Computed values

Formula  Space group  Method  Result
BaU2N4  Fd-3m, #227  DFT-r2SCAN  Ba 5p orbital occupancy per atom 5.9; mean energy of the filled barium 5p states measured from the valence band edge -12.80 eV; U 6d orbital occupancy per atom 1.8; mean energy of the filled uranium 6d states measured from the valence band edge -3.50 eV; U 5f orbital occupancy per atom 2.7; mean energy of the filled uranium 5f states measured from the valence band edge -1.51 eV
Pb4O2SBr2  C2/m  r2SCAN+rVV10  S 3p orbital occupancy per atom 4.7; mean energy of the filled sulfur 3p states measured from the valence band edge -2.03 eV; Br 4p orbital occupancy per atom 5.4; mean energy of the filled bromine 4p states measured from the valence band edge -2.37 eV
Pd3Pt3Ga2  Pmmm, #47  DFT-r2SCAN  Pd 4d orbital occupancy per atom 9.2; occupied Pd 4d band centre relative to E_F -2.91 eV; Pt 5d orbital occupancy per atom 9.0; occupied Pt 5d band centre relative to E_F -3.14 eV; Ga 4s orbital occupancy per atom 1.2; occupied Ga 4s band centre relative to E_F -6.56 eV
Cs3Al2As3  P2_1/m, #11  r2SCAN+rVV10  Cs 5p orbital occupancy per atom 5.9; mean energy of the filled cesium 5p states measured from the valence band edge -9.37 eV; Al 3p orbital occupancy per atom 1.8; As 4s orbital occupancy per atom 1.6; mean energy of the filled arsenic 4s states measured from the valence band edge -9.70 eV; As 4p orbital occupancy per atom 4.3
BaOs2F12  P-1, #2  r2SCAN+rVV10  Ba 5p orbital occupancy per atom 6.0; mean energy of the filled barium 5p states measured from the valence band edge -10.76 eV; Os 5d orbital occupancy per atom 5.0; mean energy of the filled osmium 5d states measured from the valence band edge -4.33 eV; F 2p orbital occupancy per atom 5.5; mean energy of the filled fluorine 2p states measured from the valence band edge -4.05 eV
Zr5Ti2In5  C2/m, #12  DFT-r2SCAN  In 5p orbital occupancy per atom 2.3; occupied In 5p band centre relative to E_F -2.61 eV
La3Pt3Si7  Amm2, #38  DFT-r2SCAN  Si 3p orbital occupancy per atom 2.7; occupied Si 3p band centre relative to E_F -3.82 eV
YbAu4  I4/m  DFT-r2SCAN  Yb 5d orbital occupancy per atom 2.4; occupied Yb 5d band centre relative to E_F -3.64 eV; Yb 4f orbital occupancy per atom 13.5; occupied Yb 4f band centre relative to E_F -0.69 eV; Au 5d orbital occupancy per atom 9.7; occupied Au 5d band centre relative to E_F -4.45 eV
Rh2VGe  Cmcm  DFT-r2SCAN  Rh 4d orbital occupancy per atom 8.3; occupied Rh 4d band centre relative to E_F -3.13 eV; V 3d orbital occupancy per atom 3.7; occupied V 3d band centre relative to E_F -2.11 eV; Ge 4s orbital occupancy per atom 1.4; occupied Ge 4s band centre relative to E_F -9.71 eV
KPbLaBr6  P-31c, #163  r2SCAN+rVV10  K 3p orbital occupancy per atom 6.0; mean energy of the filled potassium 3p states measured from the valence band edge -11.92 eV; Pb 6s orbital occupancy per atom 2.0; mean energy of the filled lead 6s states measured from the valence band edge -5.96 eV; Pb 6p orbital occupancy per atom 1.3; La 5d orbital occupancy per atom 1.6
C12H7Br2N  P2_1, #4  r2SCAN+rVV10  C 2p orbital occupancy per atom 2.8; mean energy of the filled carbon 2p states measured from the valence band edge -5.17 eV; H 1s orbital occupancy per atom 0.7; mean energy of the filled hydrogen 1s states measured from the valence band edge -6.55 eV; N 2p orbital occupancy per atom 3.6; mean energy of the filled nitrogen 2p states measured from the valence band edge -6.29 eV
NiCo2Te4  C2/m, #12  DFT-r2SCAN  Te 5p orbital occupancy per atom 4.2; occupied Te 5p band centre relative to E_F -3.98 eV
Ba2Fe2OSe2F2  I4/mmm, #139  DFT-r2SCAN  Se 4p orbital occupancy per atom 5.1; mean energy of the filled selenium 4p states measured from the valence band edge -2.87 eV; F 2p orbital occupancy per atom 5.7; mean energy of the filled fluorine 2p states measured from the valence band edge -5.43 eV
TbMoO4F  P2_1/c, #14  DFT-r2SCAN  Tb 5d orbital occupancy per atom 1.1; mean energy of the filled terbium 5d states measured from the valence band edge -2.93 eV; Mo 4d orbital occupancy per atom 3.4; mean energy of the filled molybdenum 4d states measured from the valence band edge -3.62 eV; O 2p orbital occupancy per atom 4.7; mean energy of the filled oxygen 2p states measured from the valence band edge -1.89 eV
Rb2EuGaSi4O12  C2/c, #15  DFT-r2SCAN  O 2p orbital occupancy per atom 5.1; mean energy of the filled oxygen 2p states measured from the valence band edge -2.98 eV
Mg6RhPd  I4/mmm, #139  DFT-r2SCAN  Rh 4d orbital occupancy per atom 9.0; occupied Rh 4d band centre relative to E_F -2.14 eV; Pd 4d orbital occupancy per atom 9.7; occupied Pd 4d band centre relative to E_F -3.39 eV